Relaxed structures from a DFT study of N on O's site next to Ta on Hf's site in HfO2 (P21/c)

They can include metastable forms and reference structures, such as a clean host or a free molecule. Learned potentials proposed many of the starting structures, and made any amorphous part.

A periodic cell (Hf47NO95Ta, charge -2, net moment 2 μB), relaxed in HSE06:
144
Lattice="-4.2489 10.3633 -5.2169 4.2489 10.3633 5.2169 11.0918 -5.1816 -5.2374" pbc="T T T"
Hf 7.734 5.397 -8.924
O 6.169 6.516 -7.952
O 6.645 3.852 -7.718
O 6.65 9.021 -7.746
O 8.478 0.872 -7.035
O 8.481 6.047 -7.04
O 3.368 6.06 -7.036
O 8.48 11.231 -7.045
Hf 5.091 10.145 -6.763
Hf 5.073 4.957 -6.742
Hf 7.3 2.375 -6.315
Hf 2.19 7.564 -6.31
Hf 7.304 7.558 -6.322
O 9.029 8.636 -6.057
O 9.024 -1.721 -6.038
O 3.894 3.461 -6.033
O 9.014 3.461 -6.038
O -1.207 8.647 -6.018
O 3.906 8.651 -6.029
O 10.849 6.438 -5.356
O 5.741 11.62 -5.353
O 10.85 11.628 -5.357
O 10.851 -3.923 -5.34
O 5.742 1.248 -5.35
O 10.825 1.251 -5.346
O 5.741 6.436 -5.343
O 0.619 6.452 -5.343
O 0.63 11.615 -5.332
O 6.228 9.111 -5.165
O 6.209 3.922 -5.111
O 1.111 9.105 -5.102
O 8.041 1.721 -4.426
O 2.937 6.894 -4.429
O 8.048 6.909 -4.435
O -2.18 12.079 -4.409
O 2.948 12.066 -4.431
O 8.056 12.094 -4.449
Hf 9.771 -2.374 -4.154
Hf 4.634 2.798 -4.155
Hf 9.771 7.993 -4.16
Hf 9.764 2.805 -4.148
Hf -0.458 7.99 -4.135
Hf 4.665 7.994 -4.135
Hf -0.452 13.16 -4.134
Hf 4.655 13.172 -4.137
Hf 9.761 13.171 -4.149
Hf 6.866 0.211 -3.707
Hf 11.994 0.221 -3.726
Hf 1.76 5.399 -3.705
Hf 6.867 5.412 -3.683
Hf 11.986 5.399 -3.711
Hf 1.792 10.567 -3.664
Hf 6.868 10.578 -3.716
Hf 11.99 10.58 -3.717
Hf 6.867 15.761 -3.705
O 8.627 9.519 -3.463
O 8.591 -0.871 -3.431
O 3.465 4.291 -3.421
O 8.582 4.31 -3.434
O -1.647 9.486 -3.408
O 3.495 9.469 -3.399
O 3.469 14.661 -3.411
O 8.589 14.678 -3.422
O 5.307 1.333 -2.733
O 10.421 1.333 -2.74
O 0.186 6.508 -2.736
O 5.27 6.508 -2.731
O 10.413 6.521 -2.741
O 0.196 11.687 -2.725
O 5.311 11.717 -2.745
O 10.434 11.707 -2.744
O 5.309 16.884 -2.734
O 5.905 9.023 -2.619
O 5.795 -1.331 -2.502
O 0.674 3.837 -2.501
O 5.78 3.841 -2.504
O 10.886 3.849 -2.511
O 0.658 9.024 -2.501
O 10.911 9.028 -2.514
O 0.674 14.202 -2.501
O 5.784 14.218 -2.502
O 7.656 11.253 -1.862
O 2.505 0.871 -1.802
O 7.62 0.87 -1.823
O 2.49 6.026 -1.816
O 7.601 6.04 -1.822
O 12.717 6.056 -1.816
O 2.523 11.239 -1.8
O 2.508 16.429 -1.818
Hf 9.33 10.142 -1.551
Hf 4.208 -0.213 -1.535
Hf -0.89 4.968 -1.527
Hf 4.221 4.963 -1.528
Hf 9.303 4.98 -1.541
Hf -0.89 10.143 -1.522
Ta 4.309 10.118 -1.533
Hf -0.884 15.332 -1.535
Hf 4.22 15.329 -1.529
Hf 1.333 2.36 -1.095
Hf 6.437 2.368 -1.092
Hf 11.555 2.379 -1.106
Hf 1.349 7.559 -1.076
Hf 6.364 7.644 -1.076
Hf 11.548 7.559 -1.1
Hf 1.351 12.719 -1.091
Hf 6.409 12.689 -1.098
Hf 1.32 17.922 -1.097
O 3.048 3.451 -0.803
O 8.156 3.455 -0.815
O 13.265 3.47 -0.814
O 2.978 8.642 -0.802
O 8.19 8.629 -0.836
O 3.03 13.854 -0.794
O 4.856 6.393 -0.113
O 9.997 6.432 -0.128
O 4.829 11.711 -0.086
O 0.245 3.925 0.106
O 5.364 3.904 0.11
O 10.466 3.924 0.104
O 0.218 9.11 0.121
N 5.387 9.09 0.096
O 10.48 9.104 0.103
O 0.236 14.302 0.109
O 5.354 14.312 0.103
O 0.234 19.472 0.128
O 2.061 6.878 0.789
O 7.207 6.871 0.784
O 12.301 6.901 0.79
O 7.205 12.04 0.758
O 2.048 12.106 0.82
O 2.067 17.268 0.798
Hf 3.812 8.048 1.036
Hf 8.883 7.99 1.062
Hf 3.798 13.163 1.084
Hf 6.005 5.41 1.505
Hf 5.969 10.545 1.462
O 2.616 4.304 1.801
O 2.585 9.494 1.831
O 7.738 9.491 1.804
O 2.61 14.688 1.81
O 4.452 6.522 2.491
O 4.42 11.693 2.511
O 4.907 9.043 2.754
Hf 3.352 10.152 3.696

A periodic cell (Hf47NO95Ta, charge -1, net moment 1 μB), relaxed in HSE06:
144
Lattice="-4.2489 10.3633 -5.2169 4.2489 10.3633 5.2169 11.0918 -5.1816 -5.2374" pbc="T T T"
Hf 7.736 5.398 -8.93
O 6.17 6.517 -7.954
O 6.648 3.85 -7.724
O 6.651 9.026 -7.743
O 8.478 0.87 -7.041
O 3.367 6.059 -7.032
O 8.482 6.05 -7.043
O 8.482 11.237 -7.047
Hf 5.089 10.148 -6.763
Hf 5.08 4.963 -6.748
Hf 7.3 2.373 -6.317
Hf 2.19 7.564 -6.309
Hf 7.307 7.559 -6.323
O 9.022 -1.719 -6.038
O 3.902 3.463 -6.035
O 9.013 3.462 -6.038
O -1.199 8.639 -6.024
O 9.027 8.64 -6.05
O 3.901 8.661 -6.016
O 10.853 -3.923 -5.35
O 10.848 6.437 -5.353
O 10.851 11.623 -5.353
O 5.735 1.252 -5.347
O 10.833 1.255 -5.35
O 0.626 6.443 -5.34
O 5.736 6.443 -5.341
O 0.627 11.616 -5.331
O 5.74 11.621 -5.347
O 6.227 9.109 -5.15
O 6.211 3.926 -5.113
O 1.114 9.108 -5.099
O 8.041 1.718 -4.43
O 2.933 6.913 -4.417
O 8.047 6.906 -4.433
O -2.181 12.085 -4.411
O 2.941 12.067 -4.422
O 8.052 12.094 -4.44
Hf 9.771 -2.373 -4.155
Hf 9.77 7.989 -4.156
Hf 4.64 2.803 -4.15
Hf 9.761 2.805 -4.148
Hf -0.46 7.988 -4.136
Hf 4.667 7.988 -4.142
Hf -0.456 13.165 -4.135
Hf 4.652 13.165 -4.138
Hf 9.764 13.172 -4.149
Hf 6.866 0.212 -3.706
Hf 11.995 0.224 -3.724
Hf 1.76 5.399 -3.703
Hf 6.871 5.408 -3.686
Hf 11.984 5.394 -3.711
Hf 1.774 10.572 -3.672
Hf 6.872 10.579 -3.718
Hf 11.988 10.578 -3.716
Hf 6.871 15.762 -3.707
O 8.587 -0.876 -3.426
O 3.473 4.307 -3.425
O 8.582 4.31 -3.427
O -1.642 9.49 -3.412
O 3.517 9.5 -3.37
O 8.61 9.507 -3.447
O 3.476 14.668 -3.418
O 8.59 14.678 -3.422
O 5.305 1.335 -2.732
O 10.421 1.334 -2.74
O 0.188 6.511 -2.73
O 5.287 6.522 -2.725
O 10.414 6.518 -2.739
O 0.205 11.689 -2.724
O 5.293 11.681 -2.731
O 10.425 11.702 -2.741
O 5.307 16.878 -2.734
O 5.849 9.04 -2.587
O 5.788 -1.334 -2.503
O 0.676 3.841 -2.504
O 5.78 3.844 -2.504
O 10.889 3.849 -2.511
O 0.662 9.024 -2.503
O 10.905 9.028 -2.514
O 0.674 14.201 -2.5
O 5.785 14.202 -2.508
O 2.5 0.867 -1.799
O 7.618 0.872 -1.823
O 2.497 6.044 -1.817
O 7.6 6.046 -1.814
O 12.723 6.055 -1.822
O 2.516 11.208 -1.782
O 7.631 11.245 -1.842
O 2.507 16.418 -1.813
Hf 4.207 -0.211 -1.535
Hf -0.892 4.966 -1.527
Hf 4.22 4.964 -1.528
Hf 9.309 4.976 -1.536
Hf -0.894 10.142 -1.521
Ta 4.27 10.1 -1.524
Hf 9.329 10.143 -1.545
Hf -0.886 15.331 -1.531
Hf 4.22 15.328 -1.532
Hf 1.333 2.364 -1.098
Hf 6.436 2.37 -1.092
Hf 11.555 2.382 -1.104
Hf 1.332 7.557 -1.082
Hf 6.379 7.623 -1.071
Hf 11.55 7.556 -1.101
Hf 1.346 12.718 -1.089
Hf 6.428 12.717 -1.102
Hf 1.325 17.919 -1.093
O 3.048 3.456 -0.807
O 8.156 3.453 -0.81
O 13.268 3.47 -0.816
O 8.171 8.634 -0.828
O 2.983 8.677 -0.815
O 3.038 13.837 -0.805
O 4.857 6.403 -0.113
O 9.99 6.437 -0.126
O 4.839 11.656 -0.139
O 0.243 3.928 0.106
O 5.361 3.909 0.109
O 10.464 3.926 0.104
O 0.22 9.107 0.118
N 5.317 9.137 0.052
O 10.471 9.106 0.1
O 0.24 14.293 0.11
O 5.354 14.297 0.101
O 0.239 19.471 0.119
O 2.064 6.895 0.782
O 7.184 6.896 0.794
O 12.3 6.9 0.787
O 2.058 12.094 0.811
O 7.182 12.071 0.772
O 2.069 17.265 0.799
Hf 3.812 8.023 1.057
Hf 8.889 7.989 1.068
Hf 3.792 13.164 1.076
Hf 6.005 5.401 1.511
Hf 5.979 10.552 1.467
O 2.617 4.311 1.8
O 2.595 9.491 1.82
O 7.734 9.498 1.795
O 2.613 14.677 1.804
O 4.452 6.518 2.494
O 4.431 11.693 2.487
O 4.917 9.033 2.736
Hf 3.355 10.149 3.689

A periodic cell (Hf47NO95Ta), relaxed in HSE06:
144
Lattice="-4.2489 10.3633 -5.2169 4.2489 10.3633 5.2169 11.0918 -5.1816 -5.2374" pbc="T T T"
Ta 7.713 5.364 -8.995
O 6.217 6.461 -8.026
O 6.687 3.89 -7.714
O 6.638 9.002 -7.733
O 8.455 6.023 -7.075
O 8.484 0.873 -7.04
O 3.381 6.069 -7.044
O 8.481 11.223 -7.047
Hf 5.081 4.96 -6.753
Hf 5.085 10.149 -6.754
Hf 7.31 2.378 -6.315
Hf 7.321 7.547 -6.332
Hf 2.191 7.56 -6.312
O 9.023 -1.714 -6.035
O 3.904 3.471 -6.022
O 9.029 3.46 -6.04
O -1.186 8.633 -6.032
O 9.028 8.631 -6.04
O 3.906 8.651 -6.028
O 10.849 1.26 -5.352
O 5.745 6.445 -5.371
O 10.846 6.433 -5.352
O 10.858 -3.876 -5.344
O 5.738 1.259 -5.341
O 0.621 6.448 -5.331
O 0.617 11.618 -5.334
O 5.733 11.622 -5.344
O 10.853 11.609 -5.345
O 6.214 3.924 -5.112
O 1.109 9.109 -5.108
O 6.225 9.109 -5.123
O 8.049 1.722 -4.432
O 2.943 6.892 -4.431
O 8.055 6.89 -4.444
O -2.207 11.996 -4.41
O 2.931 12.082 -4.421
O 8.058 12.076 -4.444
Hf 9.764 -2.369 -4.158
Hf 9.802 13.202 -4.156
Hf 4.649 2.804 -4.138
Hf 9.77 2.805 -4.146
Hf -0.47 7.987 -4.145
Hf 4.658 7.991 -4.149
Hf 9.769 7.985 -4.146
Hf -0.463 13.161 -4.127
Hf 4.652 13.172 -4.141
Hf 6.872 0.217 -3.707
Hf 11.988 0.214 -3.716
Hf 1.76 5.4 -3.701
Hf 6.875 5.395 -3.708
Hf 11.999 5.389 -3.7
Hf 1.758 10.578 -3.701
Hf 6.883 10.589 -3.715
Hf 11.985 10.583 -3.712
Hf 6.875 15.759 -3.704
O 8.589 -0.865 -3.426
O 3.467 4.298 -3.404
O 8.587 4.305 -3.424
O -1.698 9.524 -3.435
O 3.469 9.483 -3.418
O 8.593 9.489 -3.426
O 3.471 14.674 -3.416
O 8.582 14.661 -3.407
O 5.307 1.336 -2.729
O 10.423 1.326 -2.741
O 0.195 6.517 -2.727
O 5.305 6.51 -2.741
O 10.423 6.516 -2.737
O 0.181 11.693 -2.725
O 5.305 11.697 -2.733
O 10.431 11.72 -2.73
O 5.308 16.879 -2.728
O 5.788 -1.333 -2.507
O 0.672 3.846 -2.502
O 5.782 3.848 -2.497
O 10.896 3.843 -2.51
O 0.628 9.032 -2.509
O 5.784 9.026 -2.512
O 10.902 9.033 -2.511
O 0.666 14.202 -2.501
O 5.782 14.214 -2.505
O 2.508 0.879 -1.822
O 7.616 0.875 -1.817
O 2.5 6.053 -1.811
O 7.62 6.057 -1.826
O 12.734 6.053 -1.815
O 2.495 11.229 -1.814
O 7.619 11.241 -1.824
O 2.492 16.417 -1.808
Hf 4.219 -0.216 -1.535
Hf -0.894 4.97 -1.526
Hf 4.213 4.961 -1.524
Hf 9.335 4.964 -1.536
Hf 4.22 10.145 -1.535
Hf -0.907 10.157 -1.521
Hf 9.335 10.152 -1.538
Hf -0.889 15.329 -1.521
Hf 4.206 15.337 -1.53
Hf 1.319 2.376 -1.108
Hf 6.439 2.375 -1.091
Hf 11.565 2.371 -1.094
Hf 1.319 7.56 -1.089
Hf 6.441 7.557 -1.1
Hf 11.557 7.552 -1.103
Hf 1.325 12.734 -1.085
Hf 6.438 12.741 -1.098
Hf 1.306 17.956 -1.067
O 3.03 3.451 -0.783
O 8.151 3.469 -0.808
O 13.269 3.463 -0.826
O 3.035 8.647 -0.809
O 8.158 8.648 -0.815
O 3.041 13.821 -0.807
O 4.876 6.436 -0.124
O 9.988 6.438 -0.126
O 4.872 11.62 -0.123
O 0.247 3.932 0.109
O 5.339 3.919 0.118
O 10.466 3.925 0.101
O 0.244 9.106 0.116
O 5.352 9.107 0.094
O 10.467 9.109 0.1
O 0.241 14.283 0.115
O 5.349 14.294 0.106
N 0.288 19.551 0.157
O 2.071 6.889 0.792
O 7.184 6.902 0.789
O 12.3 6.901 0.787
O 2.069 12.079 0.8
O 7.183 12.082 0.786
O 2.082 17.259 0.807
Hf 3.786 7.988 1.079
Hf 8.902 7.988 1.072
Hf 3.785 13.17 1.078
Hf 6.007 5.406 1.527
Hf 6.008 10.576 1.51
O 2.594 4.277 1.813
O 2.612 9.479 1.814
O 7.728 9.495 1.793
O 2.611 14.672 1.806
O 4.427 6.514 2.493
O 4.446 11.699 2.492
O 4.93 9.025 2.692
Hf 3.383 10.139 3.717

A periodic cell (Hf47NO95Ta, charge +1, net moment 1 μB), relaxed in HSE06:
144
Lattice="-4.2489 10.3633 -5.2169 4.2489 10.3633 5.2169 11.0918 -5.1816 -5.2374" pbc="T T T"
Hf 7.697 5.36 -8.906
O 6.16 6.517 -7.951
O 6.641 3.84 -7.719
O 6.66 9.028 -7.735
O 8.498 11.213 -7.076
O 8.479 0.867 -7.038
O 8.447 6.021 -7.01
O 3.362 6.053 -7.036
Hf 5.086 10.142 -6.755
Hf 5.074 4.965 -6.743
Hf 7.299 2.369 -6.311
Hf 2.193 7.559 -6.316
Hf 7.301 7.556 -6.313
O 9.036 -1.726 -6.04
O 3.902 3.464 -6.018
O 9.029 3.454 -6.045
O -1.204 8.642 -6.027
O 3.908 8.645 -6.032
O 9.027 8.643 -6.046
O 10.856 6.433 -5.368
O 5.738 11.62 -5.351
O 10.88 -3.927 -5.341
O 10.855 1.245 -5.345
O 5.734 1.255 -5.336
O 5.734 6.438 -5.338
O 0.621 6.451 -5.337
O 10.85 11.608 -5.349
O 0.566 11.679 -5.31
O 6.215 3.923 -5.108
O 1.102 9.139 -5.12
O 6.217 9.106 -5.119
O 8.048 1.721 -4.428
O 2.931 6.907 -4.425
O 8.046 6.909 -4.424
N -2.082 12.11 -4.358
O 2.927 12.081 -4.435
O 8.051 12.066 -4.449
Hf 9.763 -2.381 -4.15
Hf 9.764 7.987 -4.151
Hf 4.647 2.805 -4.135
Hf 9.763 2.809 -4.147
Hf -0.463 7.996 -4.141
Hf 4.649 7.99 -4.144
Ta -0.405 13.219 -4.125
Hf 4.655 13.168 -4.146
Hf 9.752 13.16 -4.146
Hf 6.875 0.213 -3.708
Hf 11.965 0.215 -3.729
Hf 1.756 5.405 -3.703
Hf 6.875 5.4 -3.707
Hf 11.989 5.392 -3.716
Hf 1.761 10.584 -3.699
Hf 6.869 10.575 -3.706
Hf 11.99 10.579 -3.708
Hf 6.872 15.758 -3.71
O 8.596 -0.87 -3.428
O 3.469 4.307 -3.406
O 8.592 4.314 -3.429
O -1.64 9.517 -3.428
O 3.47 9.497 -3.419
O 8.59 9.49 -3.426
O 3.476 14.672 -3.417
O 8.587 14.667 -3.421
O 0.189 11.778 -2.77
O 5.307 1.334 -2.718
O 10.431 1.327 -2.748
O 0.194 6.531 -2.723
O 5.306 6.521 -2.732
O 10.425 6.513 -2.746
O 5.299 11.696 -2.734
O 10.42 11.696 -2.735
O 5.305 16.879 -2.734
O 5.788 -1.332 -2.509
O 10.9 3.842 -2.514
O 0.68 3.859 -2.501
O 5.785 3.854 -2.491
O 5.781 9.032 -2.504
O 10.903 9.028 -2.519
O 0.661 9.053 -2.502
O 0.652 14.205 -2.531
O 5.786 14.208 -2.509
O 2.499 0.874 -1.782
O 7.617 0.872 -1.818
O 12.734 6.049 -1.828
O 2.502 6.055 -1.815
O 7.617 6.056 -1.817
O 2.48 11.225 -1.81
O 7.618 11.241 -1.825
O 2.497 16.412 -1.807
Hf 4.218 -0.211 -1.53
Hf -0.896 4.966 -1.528
Hf 4.224 4.993 -1.543
Hf 9.337 4.969 -1.539
Hf -0.916 10.146 -1.521
Hf 4.216 10.148 -1.53
Hf 9.335 10.15 -1.541
Hf -0.883 15.333 -1.504
Hf 4.228 15.331 -1.53
Hf 1.336 2.388 -1.101
Hf 6.45 2.374 -1.103
Hf 11.56 2.367 -1.111
Hf 1.323 7.563 -1.09
Hf 6.449 7.566 -1.098
Hf 11.558 7.556 -1.106
Hf 1.336 12.741 -1.078
Hf 6.439 12.737 -1.094
Hf 1.326 17.924 -1.082
O 3.098 3.464 -0.762
O 8.149 3.47 -0.814
O 13.272 3.453 -0.825
O 3.041 8.641 -0.805
O 8.159 8.654 -0.808
O 3.042 13.828 -0.809
O 4.891 6.434 -0.119
O 9.99 6.44 -0.129
O 4.87 11.621 -0.121
O 0.263 3.911 0.115
O 5.341 3.912 0.144
O 10.469 3.919 0.094
O 0.241 9.098 0.113
O 5.35 9.109 0.109
O 10.477 9.107 0.095
O 0.247 14.289 0.102
O 5.351 14.295 0.103
O 0.229 19.456 0.119
O 2.087 6.864 0.788
O 7.191 6.917 0.797
O 12.302 6.895 0.782
O 2.071 12.083 0.799
O 7.177 12.082 0.803
O 2.065 17.277 0.808
Hf 3.786 7.984 1.081
Hf 8.912 7.997 1.075
Hf 3.791 13.171 1.08
Hf 6.034 5.425 1.523
Hf 6.003 10.575 1.519
O 2.631 4.205 1.763
O 2.611 9.482 1.807
O 7.726 9.5 1.809
O 2.617 14.678 1.802
O 4.436 6.504 2.491
O 4.444 11.7 2.494
O 4.922 9.026 2.722
Hf 3.355 10.147 3.695

A periodic cell (Hf47NO95Ta, charge +2), relaxed in HSE06:
144
Lattice="-4.2489 10.3633 -5.2169 4.2489 10.3633 5.2169 11.0918 -5.1816 -5.2374" pbc="T T T"
Hf 7.73 5.363 -8.955
O 6.176 6.502 -7.96
O 6.651 3.852 -7.726
O 6.648 9.03 -7.736
O 8.55 6.16 -7.18
O 8.476 0.906 -7.057
O 8.515 11.221 -7.099
O 3.369 6.049 -7.04
Hf 5.079 4.958 -6.75
Hf 5.088 10.145 -6.748
Hf 7.29 2.391 -6.307
Hf 2.207 7.541 -6.312
Hf 7.313 7.557 -6.333
O 9.026 -1.706 -6.023
O 3.9 3.452 -6.007
O 8.992 3.524 -6.002
O -1.166 8.589 -6.03
O 3.91 8.647 -6.034
O 9.008 8.682 -6.012
O 5.751 6.441 -5.353
O 10.876 6.433 -5.373
O 5.748 11.627 -5.353
O 10.85 11.599 -5.355
O 10.855 -3.901 -5.34
O 10.848 1.249 -5.341
O 5.73 1.265 -5.325
O 0.637 6.434 -5.331
O 0.684 11.666 -5.317
O 6.207 3.924 -5.106
O 1.112 9.127 -5.104
O 6.225 9.107 -5.122
N -1.898 11.84 -4.686
O 8.088 6.846 -4.486
O 8.069 12.048 -4.459
O 8.054 1.715 -4.437
O 2.944 6.901 -4.429
O 2.972 12.085 -4.43
Hf 4.665 7.984 -4.155
Ta -0.418 13.197 -4.181
Hf 9.735 -2.387 -4.129
Hf 4.638 2.796 -4.123
Hf 9.762 2.822 -4.141
Hf -0.473 7.971 -4.128
Hf 9.763 7.983 -4.15
Hf 4.674 13.174 -4.142
Hf 9.754 13.162 -4.145
Hf 6.871 0.226 -3.704
Hf 11.959 0.219 -3.714
Hf 1.76 5.41 -3.707
Hf 6.882 5.392 -3.713
Hf 12.002 5.394 -3.72
Hf 1.78 10.603 -3.701
Hf 6.876 10.572 -3.703
Hf 11.97 10.579 -3.715
Hf 6.866 15.76 -3.708
O 8.579 -0.872 -3.416
O 3.466 4.309 -3.412
O 8.583 4.294 -3.391
O -1.679 9.411 -3.374
O 8.567 9.445 -3.382
O 3.474 9.491 -3.433
O 3.481 14.676 -3.414
O 8.579 14.656 -3.417
O 0.186 11.785 -2.794
O 5.278 1.326 -2.695
O 10.435 1.33 -2.743
O 0.191 6.535 -2.717
O 5.315 6.508 -2.743
O 10.446 6.511 -2.742
O 5.312 11.693 -2.737
O 10.407 11.698 -2.732
O 5.303 16.885 -2.727
O 5.775 -1.331 -2.486
O 10.915 3.848 -2.513
O 0.641 3.895 -2.509
O 5.788 3.853 -2.487
O 5.782 9.019 -2.513
O 10.897 9.033 -2.504
O 0.666 9.065 -2.499
O 0.655 14.214 -2.525
O 5.79 14.208 -2.5
O 7.625 0.885 -1.827
O 2.501 6.056 -1.821
O 7.647 6.094 -1.834
O 12.776 6.079 -1.842
O 2.483 11.237 -1.824
O 7.617 11.247 -1.813
O 2.493 16.398 -1.811
Hf 4.222 4.997 -1.56
Hf 4.2 10.139 -1.567
Hf -0.938 4.999 -1.532
Hf 9.353 4.978 -1.532
Hf -0.907 10.146 -1.54
Hf 9.332 10.154 -1.525
Hf -0.877 15.32 -1.507
Hf 4.229 15.333 -1.529
Hf 4.284 -0.235 -1.427
Hf 6.484 2.382 -1.104
Hf 11.569 2.366 -1.112
Hf 1.233 2.507 -1.071
Hf 1.314 7.566 -1.095
Hf 6.459 7.555 -1.106
Hf 11.557 7.559 -1.102
Hf 1.333 12.747 -1.085
Hf 6.44 12.743 -1.09
Hf 1.338 17.913 -1.087
O 2.463 0.856 -0.803
O 3.084 3.452 -0.801
O 8.155 3.503 -0.792
O 13.28 3.465 -0.827
O 3.033 8.635 -0.809
O 3.046 13.833 -0.794
O 8.111 8.718 -0.727
O 4.904 6.422 -0.13
O 9.97 6.468 -0.115
O 4.857 11.604 -0.145
O 0.25 3.913 0.125
O 10.488 3.93 0.091
O 0.246 9.092 0.115
O 5.326 9.09 0.068
O 10.458 9.113 0.116
O 0.244 14.277 0.109
O 5.353 14.282 0.109
O 0.234 19.449 0.102
O 5.305 3.886 0.156
O 2.091 6.843 0.778
O 7.174 6.945 0.823
O 12.295 6.89 0.782
O 2.104 12.066 0.792
O 2.069 17.242 0.787
O 7.144 12.073 0.874
Hf 3.768 7.957 1.072
Hf 8.886 8.027 1.113
Hf 3.79 13.184 1.073
Hf 5.942 10.498 1.388
Hf 6.034 5.413 1.532
O 2.592 4.111 1.764
O 2.643 9.491 1.807
O 2.593 14.665 1.809
O 7.666 9.598 1.943
O 4.433 6.505 2.485
O 4.646 11.696 2.521
O 4.955 9.039 2.704
Hf 3.37 10.138 3.701

A periodic cell (Hf47NO95Ta, charge +3, net moment 1 μB), relaxed in HSE06:
144
Lattice="-4.2489 10.3633 -5.2169 4.2489 10.3633 5.2169 11.0918 -5.1816 -5.2374" pbc="T T T"
Hf 7.597 5.224 -8.969
O 6.244 6.494 -7.91
O 6.655 3.862 -7.702
O 6.646 9.053 -7.746
O 8.819 6.52 -7.533
O 8.493 0.911 -7.051
O 8.497 11.238 -7.088
O 3.379 6.082 -7.048
Hf 5.062 10.163 -6.761
Hf 5.048 4.97 -6.721
Hf 7.291 2.375 -6.297
Hf 2.19 7.575 -6.32
Hf 7.24 7.654 -6.288
O 9.057 -1.723 -6.025
O 3.88 3.489 -5.982
O 8.963 3.612 -6.021
O -1.228 8.67 -5.999
O 3.907 8.661 -6.012
O 8.973 8.722 -6
O 10.872 6.418 -5.393
O 11.004 -3.939 -5.336
O 5.737 1.257 -5.33
O 10.854 1.252 -5.348
O 0.624 6.467 -5.339
O 5.733 6.458 -5.326
O 5.728 11.609 -5.349
O 10.849 11.605 -5.343
O 0.559 11.702 -5.276
O 6.195 3.924 -5.096
O 1.097 9.147 -5.114
O 6.232 9.081 -5.128
O 8.151 6.729 -4.65
O 8.07 1.71 -4.46
O 8.047 12.027 -4.471
O 2.939 6.883 -4.42
O 2.945 12.077 -4.444
Hf -0.472 7.987 -4.152
Hf 9.767 7.978 -4.171
Hf 9.704 13.118 -4.153
Hf 9.77 -2.37 -4.14
Hf 4.636 2.794 -4.118
Hf 9.757 2.826 -4.148
Hf 4.635 7.969 -4.125
Hf 4.666 13.177 -4.139
Ta -0.315 13.254 -4.03
Hf 6.868 0.217 -3.713
Hf 11.978 0.227 -3.728
Hf 1.759 5.402 -3.706
Hf 6.877 5.389 -3.71
Hf 11.99 5.394 -3.719
Hf 1.805 10.584 -3.713
Hf 6.864 10.565 -3.691
Hf 11.982 10.577 -3.709
Hf 6.881 15.762 -3.716
N -2.09 12.057 -3.611
O 8.585 -0.885 -3.425
O 8.556 4.264 -3.379
O 8.547 9.405 -3.389
O -1.68 9.505 -3.389
O 3.48 9.484 -3.411
O 3.479 14.663 -3.399
O 8.6 14.656 -3.402
O 3.421 4.233 -3.321
O 10.427 1.341 -2.756
O 10.435 6.516 -2.759
O 0.271 11.782 -2.76
O 5.302 1.333 -2.704
O 0.21 6.527 -2.728
O 5.283 6.479 -2.715
O 5.305 11.688 -2.729
O 10.416 11.703 -2.73
O 5.322 16.883 -2.736
O 5.789 -1.317 -2.502
O 0.661 3.851 -2.511
O 5.772 3.854 -2.469
O 10.894 3.856 -2.527
O 5.783 9.013 -2.51
O 10.906 9.036 -2.518
O 0.661 9.051 -2.496
O 0.685 14.211 -2.521
O 5.801 14.209 -2.508
O 7.666 6.138 -1.894
O 7.625 0.901 -1.84
O 2.491 6.002 -1.785
O 12.752 6.066 -1.846
O 2.501 11.212 -1.802
O 7.639 11.263 -1.848
O 2.527 16.435 -1.818
O 2.469 0.894 -1.726
Hf 4.204 -0.189 -1.512
Hf -0.916 4.991 -1.529
Hf 4.207 4.956 -1.505
Hf 9.337 4.978 -1.54
Hf -0.807 10.113 -1.531
Hf 4.228 10.144 -1.519
Hf 9.333 10.137 -1.536
Hf 4.251 15.339 -1.532
Hf -0.897 15.355 -1.495
Hf 1.265 2.438 -1.18
Hf 6.458 2.38 -1.098
Hf 11.536 2.369 -1.124
Hf 1.348 7.538 -1.083
Hf 6.452 7.566 -1.097
Hf 11.567 7.559 -1.11
Hf 1.373 12.736 -1.064
Hf 6.439 12.73 -1.09
Hf 1.333 17.91 -1.092
O 8.129 3.512 -0.784
O 13.242 3.459 -0.822
O 3.054 8.623 -0.811
O 8.14 8.69 -0.766
O 3.049 13.844 -0.804
O 3.025 3.344 -0.584
O 4.9 6.429 -0.115
O 10.014 6.449 -0.129
O 4.872 11.624 -0.118
O 0.285 3.897 0.117
O 10.472 3.916 0.092
O 0.247 9.088 0.093
O 5.355 9.11 0.116
O 10.487 9.105 0.098
O 0.234 14.271 0.102
O 5.356 14.303 0.107
O 0.182 19.413 0.093
O 5.335 3.924 0.161
O 2.094 6.864 0.784
O 7.221 6.9 0.773
O 12.357 6.862 0.763
O 2.076 12.081 0.796
O 7.184 12.057 0.801
O 2.067 17.267 0.796
Hf 3.799 7.977 1.079
Hf 8.918 8.013 1.085
Hf 3.784 13.178 1.065
Hf 6.066 5.449 1.528
Hf 6.004 10.568 1.529
O 2.676 4.248 1.8
O 2.607 9.472 1.805
O 7.713 9.493 1.849
O 2.609 14.682 1.811
O 4.455 6.506 2.497
O 4.433 11.709 2.482
O 4.916 9.027 2.723
Hf 3.335 10.125 3.667
